Crystal; Case; Functional; Remark; Result
amorphous In-Ga oxide (In:Ga = 2:1); "O atom (bonded to 3 In; 3.43 Å from the defect) at an O vacancy with one H 4.1 Å away (charge -1; as H on metal; the missing O was bonded to 1 In and 2 Ga; the metals nearest to the vacant site are In at 1.6 Å, In at 1.6 Å, In at 2.9 Å, In at 3.2 Å and Ga at 3.5 Å)"; LAK on r²SCAN geometries; "such values missed their lab check; a learned potential made the glass; metals trap two of the electrons, and in HSE06 such forms are almost never as stable as charge +1; the sign means little, as η is near 1"; ¹⁷O C_Q -3.97 MHz
amorphous In-Ga-Zn-O (In:Ga:Zn = 3:2:1); "In atom (bonded to 5 O; 3.61 Å from the defect) at an O vacancy (charge +2; the missing O was bonded to 1 In, 1 Ga and 2 Zn; nearest metals In at 2.2 Å, Zn at 2.3 Å, Ga at 2.5 Å, Zn at 2.6 Å and In at 3.6 Å)"; HSE06 on r²SCAN geometries; "such values missed their lab check, which had only other elements; a learned potential made the glass; includes a lasting rearrangement of the glass"; ¹¹⁵In quadrupolar coupling constant C_Q -184 MHz
α-Ga2O3 (R-3c) doped with Ti on 3.12% of the Ga sites (1.3×10²¹ cm⁻³); periodic array of neutral dopants, at the undoped r2SCAN lattice, site symmetry 1, no spin-orbit coupling; TASK on r²SCAN geometries; "the same calculation in HSE06 missed its lab check; another form is close in energy, and other methods may prefer it; other states lie between the host-like edges"; calculated doping-induced band gap change between the host-like band edges 0.119 eV
c-Si; complex of a substitutional Se atom and a substitutional Al atom (Se_Si–Al_Si), charge 0, spin 1/2, about C3v symmetry, nucleus: Se with 3 Si at 2.50 to 2.51 Å and 1 Al at 2.55 Å, part of the defect, 2.5 Å from the atom with the most spin; DD-PBE0 on HSE06 geometries; probably depends on the cell's size; spin-up minus spin-down electron count in the atom's Voronoi cell 0.039 electrons